Relaxed structures from a DFT study of the aqueous cleavage of the Si-O bond of Si(OH)3-OH by water (helped by NH3); 3 further explicit waters

They can include metastable forms and fragments. Learned potentials proposed many of the starting structures.

The reactants' complex (15 H, 1 N, 8 O and 1 Si atoms, singlet), relaxed in B3LYP-D4 in a continuum of water:
25
pbc="F F F"
O -0.758 2.483 0.415
Si -0.571 1.684 -1.018
O 1.05 1.49 -1.315
O -1.367 0.306 -1.099
O -1.103 2.842 -2.085
O 0.605 1.429 2.536
N -1.733 -0.99 1.163
O 1.066 -1.161 1.769
O 1.905 -1.11 -0.809
O -0.328 -1.874 -2.073
H -0.262 2.116 1.189
H 1.425 0.596 -1.147
H -1.217 2.556 -3.002
H 2.737 -1.476 -1.144
H 0.853 0.503 2.297
H -2.237 -0.43 1.857
H -0.775 -1.19 1.512
H -1.641 -0.441 0.227
H -2.238 -1.869 1.018
H 1.553 -1.791 2.321
H 1.446 1.889 2.674
H 1.173 -1.523 -1.346
H 1.468 -1.212 0.864
H -0.293 -1.818 -3.039
H -0.758 -1.009 -1.764

The products' complex (15 H, 1 N, 8 O and 1 Si atoms, singlet), relaxed in B3LYP-D4 in a continuum of water:
25
pbc="F F F"
O 3.191 -1.338 1.329
Si 1.851 -0.821 0.499
O 2.033 -1.41 -1.044
O 2.101 0.818 0.474
O -1.636 -1.391 -0.349
O -0.212 -0.532 -2.469
N -1.917 1.31 0.502
O -0.612 0.446 2.832
O 0.228 1.899 -1.291
O 0.466 -1.25 1.157
H 3.156 -2.239 1.679
H 1.303 -1.188 -1.662
H 1.499 1.311 -0.127
H -2.079 -2.247 -0.269
H -0.865 -0.925 -1.833
H -0.509 -0.771 -3.359
H -1.216 1.732 -0.14
H -2.149 0.365 0.14
H -2.755 1.897 0.558
H 0.089 1.013 3.188
H -0.139 -0.221 2.233
H 0.403 2.659 -1.867
H 0.072 1.128 -1.889
H -1.487 1.178 1.448
H -0.817 -1.421 0.26

An intermediate (15 H, 1 N, 8 O and 1 Si atoms, singlet), relaxed in B3LYP-D4 in a continuum of water:
25
pbc="F F F"
O -1.119 -1.218 -0.147
Si -0.689 -0.032 -1.269
O -1.708 1.274 -1.54
O -1.3 -1.009 -2.575
O 0.899 0.011 -1.847
O -0.059 0.983 0.152
N -1.876 1.862 1.788
O 1.901 0.045 1.697
O 0.348 -2.213 1.943
O 3.35 -0.228 -0.637
H -1.555 -1.976 -0.565
H -2.367 1.107 -2.228
H -1.259 -0.611 -3.456
H 1.012 -0.519 -2.649
H 0.688 0.623 0.716
H -0.799 1.341 0.82
H -1.58 1.811 2.767
H -2.741 1.321 1.71
H -2.118 2.839 1.601
H 2.558 -0.104 0.978
H 1.491 -0.836 1.865
H -0.195 -1.893 1.181
H 0.74 -3.046 1.642
H 2.49 -0.083 -1.102
H 3.886 0.552 -0.845

An intermediate (15 H, 1 N, 8 O and 1 Si atoms, singlet), relaxed in B3LYP-D4 in a continuum of water:
25
pbc="F F F"
O 0.522 -1.059 2.983
Si 0.251 -0.509 1.408
O 0.881 1.083 1.848
O -1.257 0.184 1.03
O -0.384 -2.086 0.871
O 1.471 -0.62 0.225
N -0.777 1.727 -1.316
O 1.318 3.035 0.063
O 0.446 -0.633 -2.374
O -1.658 -2.243 -1.503
H 0.196 -1.959 3.128
H 0.446 1.47 2.62
H -1.924 -0.471 0.778
H 0.288 -2.781 0.837
H 2.103 0.113 0.267
H 0.915 -0.683 -1.509
H -0.005 2.351 -0.994
H -1.483 2.253 -1.837
H -0.377 0.959 -1.899
H 2.215 2.925 -0.286
H 1.213 2.321 0.753
H -0.311 -1.249 -2.245
H -1.186 1.283 -0.468
H -1.214 -2.24 -0.61
H -1.689 -3.173 -1.77

An intermediate (15 H, 1 N, 8 O and 1 Si atoms, singlet), relaxed in B3LYP-D4 in a continuum of water:
25
pbc="F F F"
O -1.226 -0.617 2.738
Si -0.714 -0.703 1.075
O -2.081 0.078 0.459
O 0.664 0.206 1.428
O -0.128 -0.779 -0.685
O 1.746 2.316 0.06
N 2.058 -2.12 -1.085
O -2.39 2.085 -1.397
O 0.209 1.475 -2.072
O -0.619 -2.378 1.012
H -2.042 -1.09 2.953
H -2.692 0.353 1.159
H 0.714 0.442 2.366
H 0.763 -1.332 -0.846
H 2.696 2.158 -0.047
H 1.409 1.536 0.568
H 2.631 -1.708 -1.825
H -0.027 0.075 -1.2
H 1.875 -3.089 -1.355
H -2.512 2.902 -0.889
H -2.308 1.372 -0.718
H 0.796 1.911 -1.41
H -0.687 1.858 -1.917
H 2.638 -2.15 -0.242
H -0.774 -2.799 1.869
